First-principles data

crystal	symmetry	case	functional	remark	result
tetragonal (P42/nmc) HfO2 with La on 6.25% of the cation sites and compensating vacancies on 1.56% of the O sites	-	clamped to the polar phase's (111) plane at +2% biaxial strain, in its own lowest orientation, one quasi-random Hf30La2O63 cell	DFT-r2SCAN	the same calculation in r2SCAN+rVV10 missed its lab check; the tetragonal cell is distorted, and is tetragonal only on average	mean strain-clamped static permittivity, electronic plus ionic 29.1; static permittivity normal to the film at fixed strain, with its fourfold axis at about 55° to the film's normal 24.5; lowest principal low-frequency permittivity at constant strain, electronic plus ionic 21.5; middle eigenvalue of the static dielectric tensor at fixed strain 28.6; greatest principal value of the static relative permittivity tensor at zero strain change 37.2
gaseous Ti(MeCp)Cl3⁺	-	doublet, cation of: trichloro(methylcyclopentadienyl)titanium	ωB97X-D3(BJ)	-	Ti partial atomic charge (Hirshfeld) 0.40 e; Hirshfeld charge on the MeCp ligand 0.75 e; lowest Hirshfeld (stockholder) charge at any one chlorine centre -0.06 e; most positive Hirshfeld charge on a single Cl atom -0.02 e; Hirshfeld atomic spin population of titanium 0.07; Hirshfeld-partitioned spin population of the methylcyclopentadienide ligand 0.79
gas-phase reaction BH2(NEt2) → BH + HNEt2	-	-	PBE0-D3(BJ)	not checked against measurements	enthalpy of reaction at 298 K 523.9 kJ mol⁻¹; reaction entropy at 298 K and 1 bar 151 J/(mol K)
NiSi2	Fm-3m	free-standing 0.81 nm diameter [110] nanowire, 15 atoms per repeat, as Ni5Si10	DFT-r2SCAN	this method missed its lab check on elements' work functions; magnetic here, unlike the bulk, perhaps spuriously	work function Φ 4.70 eV
MoSi2(10-11) surface reaction SiH3F* → SiH2F* + H* (hexagonal crystal structure, Si-terminated slab)	-	-	RPBE//rev-vdW-DF2	the saddle is mainly another motion than the bond's breaking	energy of the activated complex relative to the reactant in the gas phase 0.43 eV
(3-aminopropyl)triethoxysilane adsorbed on Si(100)-(2×1), with one OH and one H on each dimer, and every OH on the same side of the row	-	coverage 0.42 per nm², intact	ωB97M-V//r²SCAN+rVV10	not checked against measurements	adsorption energy (negative if bound) -1.36 eV
α-quartz SiO2(0001) with 9.7 geminal silanols per nm², after replacing 9.7 OH per nm² by F	-	reaction OH(surface) + 1/2 F2(g) → F(surface) + 1/2 O2(g) + 1/2 H2(g), 1.44 nm² cell	HSE06//r²SCAN+rVV10	not checked against measurements	integral reaction energy at this coverage, averaged from zero coverage -0.52 eV
amorphous InGaZnO4 (cooled at 3 K/ps)	-	O atom (bonded to 2 In and 2 Ga; to 2 In and 1 Ga without the defect; 3.32 Å from the defect) at an O vacancy holding one H (charge -1; as H on metal; the missing O was bonded to 1 In and 2 Ga; nearest metals Ga at 1.6 Å, In at 1.6 Å, Ga at 2.2 Å, In at 3.1 Å and Ga at 3.6 Å)	DFT-r2SCAN	not checked against measurements; a learned potential made the glass; metals trap two of the electrons, and in HSE06 such forms are almost never as stable as charge +1; without the cell's charged background, about 0.2 eV higher per unit of positive charge; with the core hole its sign may differ	initial-state O 1s core-level binding energy shift relative to the O average in the defect-free film -0.32 eV; defect-induced initial-state shift in the O 1s binding energy of the same atom 0.09 eV
freestanding (101)-oriented tetragonal ZrO2 (P42/nmc) thin film with a thickness of 5 cation layers	-	indexed on a 3.6 × 3.6 × 5.2 Å cell, at -1.5% biaxial strain, bare	r²SCAN on r²SCAN+rVV10 geometries	not checked against measurements	surface energy (mean of both faces, relative to the equally strained crystal) 1.14 J/m^2; energy relative to the unstrained bulk monoclinic (P21/c) phase 405.7 meV per cation; parent-crystal energy at the film's strain, referenced to the bulk monoclinic P21/c phase at zero strain 91.4 meV per cation; absolute value of the vacuum-level discontinuity across the film 0.00 eV
carbon-bridged OSG (SiCOH) with bridging CH2:O = 1:3 (model Si32C16O48H32)	-	one NH3 molecule, at one cell's bottleneck, in a ring of 8 Si, 3 C and 5 O atoms, centred 2.3 Å from the nearest atom of the undisturbed glass, closest contact H to H 1.88 Å	rev-vdW-DF2 on r²SCAN+rVV10 geometries	not checked against measurements; the glass is a bond-switching model	E_TS − E_gas for permeation (TS: highest point of the easiest path through the glass, gas: free-gas reference state) 0.21 eV; migration energy E_m (deepest site to the peak of the lowest-barrier path across the glass) 0.66 eV
Langmuir–Hinshelwood reaction NH3* + F* → NH2* + HF* on the Si termination of PtSi(011) (axis convention b < a < c)	-	-	harmonic transition-state theory on RPBE//rev-vdW-DF2	the saddle is mainly another motion than the bond's breaking	log₁₀(k_1/s⁻¹), forward step, per site with θ = 1 for each adsorbed reactant, T = 200 °C -1.3; log₁₀(k_1/s⁻¹), forward step, per site with θ = 1 for each adsorbed reactant, T = 300 °C 1.2; log₁₀(k_1/s⁻¹), forward step, per site with θ = 1 for each adsorbed reactant, T = 400 °C 2.9; base-10 logarithm of the per-site reverse rate constant in s⁻¹ at 300 °C and unit coverages 11.5
amorphous In-Ga-Zn oxide (In:Ga:Zn = 3:1:2)	-	H atom (of a hydroxyl; nearest O at 0.988 and 1.84 Å; its O has Ga at 1.91 Å (which has 4 O), Zn at 1.92 Å (4 O)) at interstitial H (charge +1; as a hydroxyl; nearest metals Zn at 2.2 Å, Ga at 2.5 Å, Ga at 2.8 Å, Zn at 2.8 Å and In at 3.0 Å)	HSE06 on r²SCAN geometries	such values missed their lab check, which had only other elements; a learned potential made the glass	²H QCC (C_Q) 0.231 MHz; electric field gradient asymmetry parameter 0.04